Simulation summary

With r2SCAN, we obtain for an O atom (bonded to 4 In; 2.44 Å from the defect) at interstitial H (charge -1; as a hydroxyl; nearest metals In at 2.6 Å, Ga at 2.6 Å, In at 2.8 Å, In at 2.8 Å and In at 3.1 Å) in amorphous oxide of In and Ga in the atomic ratio 3:1 (remark: such values missed their lab check; a learned potential made the glass; it may ionize in a larger cell; metals trap two of the electrons, and in HSE06 such forms are almost never as stable as charge +1; includes a lasting rearrangement of the glass) a quadrupole coupling C_Q of ¹⁷O of 2.75 MHz and a field-gradient asymmetry η of 0.78.